Task: estimate the r2SCAN shifted to the HSE06 gap result for MnPaTeS2 (P21/m).
Answer: n_∞ 3.69, electronic dielectric constant 13.6, 589 nm refractive index 3.55, long-wavelength Δn 1.022, birefringence Δn at 589 nm 0.421 and photon energy at which the direct absorption coefficient reaches 1 μm⁻¹ 0.88 eV